First-principles data

With r2SCAN+rVV10, we obtain for Ga₂GeSe (I-42d) a mean atomic volume of 23.5 Å³/atom.
Calculations on Rh₃S₈ (R-3) with r2SCAN yield a mean atomic volume of 16.7 Å³/atom.